Calculations on CaHfB2O6 [Pmn21] with PBE yield a density of 5.15 g cm⁻³, an energy relative to competing phases of 165 meV atom⁻¹ and an energy of cohesion of 6.74 eV atom⁻¹.

With r2SCAN, we obtain for Ru3GdC [Pm-3m] a density of 10.98 g cm⁻³, an energy relative to competing phases of 41 meV atom⁻¹, an energy of cohesion of 6.28 eV atom⁻¹ and a Fermi-level density of states of 0.49 per eV per atom.